Simulation summary

SrLuMgGa2Se6F (#149)
functional: r²SCAN+rVV10
atomic volume: 25.6 A^3/atom

CaCoSc2SbI4 (#160), neutral I vacancy, I-rich
functional: r²SCAN+rVV10
defect formation energy: 3.29 eV

(010)-oriented Co2ZnGa4Ge surface (#3), no spin
functional: r²SCAN+rVV10
surface energy σ: 1.39 J/m2

MgZn2BeTe4 (#31), carriers: holes
functional: HSE06
smallest eigenvalue of the HSE06 hole effective mass tensor: 0.39 m_e
maximum effective mass of holes over all directions with the HSE06 hybrid functional: 1.01 m_e
assured HSE06 hole DOS effective mass: 0.51 m_e
N_v*K* for holes (HSE06): 0.9
assured hole Fermi surface complexity factor (HSE06): 0.9
minimum vertical separation between the two highest valence bands near the VBM (HSE06): 0.04 eV

GaSbO4 (I41md)
functional: r²SCAN
B_0: 214 GPa

(0001)-oriented Zr3B4Bi2 surface (#164)
functional: r²SCAN+rVV10
surface energy σ: 0.21 J/m2

BiSiAsO5 (#9)
functional: HSE06
theoretical E_g^dir: 4.31 eV
theoretical E_g (with SOC): 3.70 eV

rhenium sulfide selenide (#216)
functional: r²SCAN+rVV10
B_0: 102 GPa

CePt8 (R-3m)
functional: r²SCAN
remark: the magnetic order is undecided
net magnetization: 0.00 μB per atom

Ca3La2Ni7 (P-3m1)
functional: r²SCAN+rVV10
B_0: 49 GPa

LaRuSi3 (#107)
functional: r²SCAN
formation energy per atom: -0.73 eV atom⁻¹

Nb2MoCN2 (Amm2), (120) surface
functional: r²SCAN
vacuum work function: 4.09 eV

NaAg16Hg6TcSi8O32 (C2)
functional: r²SCAN
formation energy per atom: -1.29 eV atom⁻¹

FeSiP6 (C2/m)
functional: r²SCAN
lowest E_f (antisite pair): 0.30 eV

calcite-type GaBO3 (R-3c)
functional: r²SCAN
theoretical band gap E_g: 5.03 eV

Fe3Au2Al2 (#139)
functional: r²SCAN
formation energy per atom: -0.09 eV atom⁻¹

(001)-oriented ordered Rb0.5KNa0.5Mg3SnO6 surface (#12)
functional: r²SCAN
semilocal ionization energy: 1.19 eV
depth of the conduction band minimum below the vacuum level in semilocal DFT: -2.84 eV

Lu2Pd (I4/mmm), (105) surface
functional: r²SCAN+rVV10
surface energy σ: 1.32 J/m2

ZnHfN2 (R32)
functional: r²SCAN
shear modulus: 42 GPa
modulus of elasticity in tension: 114 GPa

ThMn7Pt23Au (#38)
functional: r²SCAN
density: 17.69 g/cm3
energy relative to competing phases: 58 meV atom⁻¹
energy of cohesion: 5.63 eV atom⁻¹
Fermi-level density of states: 0.73 per eV per atom

BaB2C2 (#127)
functional: r²SCAN
net magnetization: 0.00 μB per atom

WIr4Pb (#139)
functional: r²SCAN
density: 17.88 g/cm3
energy relative to competing phases: 115 meV atom⁻¹
energy of cohesion: 6.68 eV atom⁻¹
Fermi-level density of states: 0.59 per eV per atom

Na4BeGaGe4O12(OH) (#1)
functional: r²SCAN
net magnetization: 0.00 μB per atom

Ca6Ni8Cu8Si7H (#225)
functional: r²SCAN
formation energy per atom: -0.40 eV atom⁻¹